First-principles data

1. diamond (C), substitutional silicon atom adjacent to a substitutional nitrogen atom, in the q = -1 charge state: r2SCAN (remark: such values missed their lab check) C 1s binding-energy shift from the defect-free crystal in the initial-state approximation (average of 2 atoms 2.8 Å from the defect center) -1.27 eV, C 1s binding-energy shift from the defect-free crystal in the initial-state approximation (average of 2 atoms 2.9 Å from the defect center) -0.92 eV, C 1s BE(defective) − BE(pristine), initial state only, 2-atom mean for the lower-valued of 2 kinds of site at 3.0 Å from the defect centre -0.75 eV, initial-state C 1s core-level binding energy shift relative to the pristine crystal for an atom 3.0 Å from the defect center (higher value of 2 inequivalent site types at that distance) -0.66 eV, C 1s binding-energy shift from the defect-free crystal in the initial-state approximation (average of 2 atoms 4.2 Å from the defect center) -1.02 eV
2. 4H-SiC in P63mc, O on C's site, 4H polytype, charge 0, on the C site with 4 Si at 1.89 Å: r2SCAN (remark: such values missed their lab check) C 1s binding-energy shift from the defect-free crystal in the initial-state approximation (average of 4 atoms 2.7 Å from the defect center) -0.08 eV, initial-state C 1s core-level binding energy shift relative to the pristine crystal for an atom 3.0 Å from the defect center 0.29 eV, C 1s BE(defective) − BE(pristine), initial state only, 2-atom mean for the lower-valued of 2 kinds of site at 3.1 Å from the defect centre 0.32 eV, initial-state C 1s core-level binding energy shift relative to the pristine crystal for an atom 3.1 Å from the defect center (higher value of 2 inequivalent site types at that distance) 0.37 eV